At the r2SCAN meta-GGA level, monoclinic Pt2Ag3 (Pm) shows an atomic volume of 16 Å³ per atom.

According to r2SCAN meta-GGA, Ni2Pd6Zn (Fmmm) has a minimum Ni–Pd interatomic distance of 2.57 Å and a minimum Pd–Zn interatomic distance of 2.59 Å.